DFT results

transition-state theory on rev-vdW-DF2//r²SCAN+rVV10 (no better than guessing on published processes) gives the initial uptake of (1,3-cyclohexadiene)(p-cymene)ruthenium after the inhibitor acetylacetone (enol) (100 Pa; a layer with a one-molecule gap in each cell wherever it stays) on bare Ru(0001) vs. methylated amorphous SiO2 standing in for SiOCH, σ(Si-CH3) = 2.8 nm⁻², σ(OH) = 1.4 nm⁻² (10 Pa precursor partial pressure) (remark: this method missed its lab check on sticking probabilities; first steps on ideal surfaces, not a film's selectivity; one patch of a glass that a learned potential made; the limits are for a further step that takes 1 s or no time; the slab may have a lower form; this approach missed its lab check on selectivity; uptake on Ru(0001) is rough; uptake on SiOCH may be too low) a lower bound on log10(r_uptake on Ru(0001) / r_uptake on SiOCH) at 150 °C of 4.0, a lower bound on log10(r_uptake on Ru(0001) / r_uptake on SiOCH) at 250 °C of 3.3, a lower bound on log10(r_uptake on Ru(0001) / r_uptake on SiOCH) at 350 °C of 2.8, an upper limit of log10(R_Ru(0001)/R_SiOCH) for uptake at 150 °C of 10.3, an upper limit of log10(R_Ru(0001)/R_SiOCH) for uptake at 250 °C of 10.9 and an upper limit of log10(R_Ru(0001)/R_SiOCH) for uptake at 350 °C of 11.3.